{"compound": "c-CCCCHCH/Ru(10-15)", "method": "RPBE//rev-vdW-DF2", "remark": "the same calculation in rev-vdW-DF2 missed its lab check", "formation energy ΔE_f with respect to gaseous CH₄ and H₂ [eV]": 7.17}
{"compound": "the reaction H2* → 2 H* on Mo(110) precovered with 8.0 O per nm²", "system": "1.12 nm² cell", "method": "rev-vdW-DF2", "remark": "this method missed its lab check on clean surfaces' barriers; getting through the layer probably has a higher barrier; it binds differently on the clean surface; the top lies below the separated reactants or products", "E_TS(covered) − E_TS(clean), both relative to the gas phase [eV]": 0.22}
{"compound": "dissociation of adsorbed SiH into adsorbed H and Si on W(110)", "method": "harmonic transition-state theory on optB88-vdW//rev-vdW-DF2", "remark": "the same calculation in rev-vdW-DF2 missed its lab check on barriers; the saddle is mainly another motion than the bond's breaking", "log10 k_f(200 °C) in s⁻¹": 9.8, "log10 k_f(300 °C) in s⁻¹": 10.4, "log10 k_f(400 °C) in s⁻¹": 10.8, "log10 k_b (s⁻¹ per site, unit coverages) at 300 °C": 7.8}
{"compound": "amorphous In-Ga-O with In:Ga = 3:1", "system": "O atom (bonded to 4 In; 3.57 Å from the defect) at an O vacancy (charge +2; the missing O was bonded to 4 In; nearest metals In at 2.3 Å, In at 2.3 Å, In at 2.5 Å, In at 3.0 Å and In at 3.2 Å)", "method": "LAK on r²SCAN geometries", "remark": "such values missed their lab check; a learned potential made the glass; includes a lasting rearrangement of the glass", "¹⁷O NMR quadrupolar coupling parameter C_Q [MHz]": -2.67}
{"compound": "vanadium trialuminide", "space_group": "I4/mmm", "system": "vanadium vacancy (Vac_V), Al3Ti-type structure", "method": "PBEsol + transition-state theory with r²SCAN vibrations", "remark": "the same calculation in r2SCAN missed its lab check on diffusion in compounds; uses lower magnetic states in which it wasn't relaxed", "base-10 logarithm of the point-defect diffusivity (cm²/s) at 300 °C for migration within the basal plane": -32.3}
{"compound": "amorphous HfO2 with 6.7 OH per nm²", "system": "HfCl4 adsorbed on a full inhibitor layer of methanesulfonic acid (bound by MeSO3H + OH* → CH3SO3* + H2O; 4.2 per nm²), less one molecule per cell,, 1.19 nm² cell, gas at 10 Pa", "method": "transition-state theory on rev-vdW-DF2//r²SCAN+rVV10", "remark": "not checked against measurements; one patch of a glass that a learned potential made; the reference layer relaxed to a lower form; with estimated vibrations", "log10 of the equilibrium fractional coverage by the intact molecule at 250 °C, ignoring reactions": -4.7}
{"compound": "gaseous La(SH)", "system": "name: (sulfanyl)lanthanum", "method": "binary-encounter-Bethe (BEB) theory on Hartree-Fock orbitals with an ωB97M-V threshold", "remark": "not checked against measurements; its ionization threshold is unsure; Hartree-Fock's electronic state may differ from DFT's; spin-contaminated", "Maxwellian electron-impact ionization rate coefficient at T_e = 2 eV [m³/s]": 4.8e-15, "Maxwellian electron-impact ionization rate coefficient at T_e = 3 eV [m³/s]": 1.7e-14, "Maxwellian electron-impact ionization rate coefficient at T_e = 5 eV [m³/s]": 5.5e-14, "Maxwellian electron-impact ionization rate coefficient at T_e = 10 eV [m³/s]": 1.6e-13}
{"compound": "amidinate ligand loss Al(Me-amd)(CH₃)₂* → Al(CH₃)₂* + Me-amd* on mixed Al/Rh-terminated RhAl(110)", "system": "Me-amd: N,N'-dimethylacetamidinate", "method": "harmonic transition-state theory on RPBE//rev-vdW-DF2", "remark": "only an estimate, as no saddle converged; the reactant is unbound in this method, so this means little", "log10 k_f(200 °C) in s⁻¹": 11.0, "log10 k_f(300 °C) in s⁻¹": 11.3, "log10 k_f(400 °C) in s⁻¹": 11.6}
{"compound": "3C-silicon carbide", "system": "Fe replacing Si (Fe_Si), ground-state structure at each charge state q", "method": "DD-r²SCAN", "remark": "the spin is unsure; not checked against measurements", "min eig(P_ij), elastic dipole tensor, q = +1, E_F − E_VBM = 0 (positive for expansion) [eV]": -0.2, "middle principal elastic dipole moment at charge +1, Fermi level at VBM (sign convention: positive expands the crystal) [eV]": -0.2, "largest eigenvalue of the defect force-dipole tensor at charge +1, with the Fermi level at the valence band edge (positive when the defect expands the lattice) [eV]": 1.8}
{"compound": "clean TiN(100)", "system": "MoOF4 adsorbed on a full inhibitor layer of bis(dimethylamino)dimethylsilane (bound by SiMe2(NMe2)2 → SiC4H12N* + C2H6N*; 1.1 per nm²), less one molecule per cell,, surface cell area 1.78 nm²", "method": "optB88-vdW//r²SCAN+rVV10", "remark": "not checked against measurements; its electronic state is in doubt", "molecular ΔE_ads (negative for binding) [eV]": -4.95}
{"compound": "c-indium oxide", "system": "diffusion of interstitial N, path: the lowest for long-range travel, charge +3", "method": "DFT-HSE06", "remark": "a rival form or path lies close; not checked against measurements", "lowest eigenvalue of the saddle-point elastic dipole tensor relative to the orientation-averaged ground state (positive for lattice expansion) [eV]": -8.3, "intermediate principal value of the saddle-point elastic dipole tensor relative to the orientation-averaged ground state (positive = expansive) [eV]": -5.6, "largest principal value of the saddle-point elastic dipole tensor relative to the orientationally averaged ground-state dipole tensor (positive for lattice expansion) [eV]": 3.7}
{"compound": "amorphous In-Ga-Zn-O (In:Ga:Zn = 1:1:2)", "system": "O atom (bonded to 1 Ga and 2 Zn; 3.70 Å from the defect) at an O vacancy holding two H (charge +2; as one H on metal and a hydroxyl; the missing O was bonded to 1 In, 1 Ga and 2 Zn; nearest metals In at 2.0 Å, Zn at 2.2 Å, Zn at 2.4 Å, Ga at 2.6 Å and Zn at 3.5 Å)", "method": "DFT-r2SCAN", "remark": "such values missed their lab check; a learned potential made the glass; includes a lasting rearrangement of the glass", "¹⁷O NMR quadrupolar coupling parameter C_Q [MHz]": 4.06, "electric-field-gradient (EFG) asymmetry η": 0.87}
{"compound": "amorphous In-Ga-Zn-O (In:Ga:Zn = 4:2:3)", "system": "O atom (bonded to 1 In and 2 Ga; to 2 In and 1 Ga without the defect; 3.94 Å from the defect) at an O vacancy (charge +2; the missing O was bonded to 1 In, 1 Ga and 2 Zn; nearest metals Zn at 2.3 Å, Zn at 2.3 Å, Ga at 2.9 Å, Ga at 3.2 Å and In at 3.7 Å)", "method": "HSE06 on r²SCAN geometries", "remark": "such values missed their lab check; a learned potential made the glass; includes a lasting rearrangement of the glass", "¹⁷O NMR quadrupolar coupling parameter C_Q [MHz]": 4.53}
{"compound": "amorphous Ga-Zn-O with Ga:Zn = 1:1", "system": "O atom (bonded to 2 Ga and 1 Zn; 2.96 Å from the defect) (the lower in coupling of 2 such) at an O vacancy holding one H (charge +1; as H on metal; the missing O was bonded to 1 Ga and 3 Zn; nearest metals Zn at 1.7 Å, Zn at 1.8 Å, Zn at 2.6 Å, Ga at 3.2 Å and Ga at 3.2 Å)", "method": "LAK on r²SCAN geometries", "remark": "such values missed their lab check; a learned potential made the glass; includes a lasting rearrangement of the glass; the sign means little, as η is near 1", "¹⁷O NMR quadrupolar coupling parameter C_Q [MHz]": -4.93}
{"compound": "hydroxylated α-Al2O3(0001), with 15.3 bridging OH per nm²", "system": "B atom (in BCl; bonded to Cl, and to 2 O of the surface) of the adsorbed product of the step O-H* + O-BCl2* → (O)2BCl* + HCl (earlier: BCl3 binds at O-H and loses Cl as HCl), coverage 0.73 per nm²", "method": "PBEsol ΔSCF on r²SCAN+rVV10 geometries", "remark": "its lab check passed, but had no case like this; the product may have lower forms", "BE(B 1s) relative to E_vac of the surface prior to adsorption (single-line experimental calibration) [eV]": 196.67}
{"compound": "SiCl₂F* dissociation to SiClF* + Cl* on Ni-terminated δ-Ni₂Si(100) (cell axes ordered b < a < c)", "method": "rev-vdW-DF2", "remark": "not checked against measurements", "ΔE_r (each adsorbed species calculated separately) [eV]": -0.17}